First-principles data

| Formula | Case | Functional | Remark | Result |
|---|---|---|---|---|
| single-silanol-terminated (101) surface of α-cristobalite SiO2 with a hydroxyl density of 4.9 nm⁻² | etch step (*O)2GeF2 + HF(g) + H2O(g) → (*O)GeF3 + *OH + H2O(g) (HF breaking the Ge-O back bond, with H2O as the proton's relay; once the site has reacted with 1 HF; Ge in place of the reacting Si atom), A_cell = 1.63 nm² | HSE06-D3(BJ)//r²SCAN+rVV10 with a ωB97M-V cluster correction | r2SCAN+rVV10 missed its lab check on barriers; the saddle may be that of another motion | ΔE‡ relative to the adsorbed reactants 0.87 eV; energy of the transition state with respect to the infinitely separated reactants -0.48 eV; ΔE‡_rev (from an intermediate) 0.56 eV; largest forward energy span between any two states of the reaction profile, including desorption 1.15 eV |
| zinc-blende boron nitride | Rh_B defect | r²SCAN with HSE06 band edges | less sure for a partly filled d or f shell; a charge may not be stable; the host's gap may be too narrow | charge-state transition level (-/2-) referenced to the VBM 5.56 eV; charge-state transition level (-/2-) under the CBM 0.23 eV |